DFT results

PBE gives B2 KI a unit cell dimension a of 4.345 Å, a calculated density of 3.360 g/cm^3, a mean nearest-neighbour distance of 3.763 Å and a shortest interatomic contact of 3.763 Å. Experimentally, KI (cubic, Fm-3m) has a density of 3.13 g/cm³ (specific gravity). PBE gives orthorhombic Ti2CrN3 (#71) a unit cell dimension a of 2.986 Å, a cell length b of 4.219 Å, a unit-cell edge length c of 8.885 Å, a calculated density of 5.631 g/cm^3, a mean nearest-neighbour distance of 2.079 Å and a shortest interatomic contact of 2.070 Å.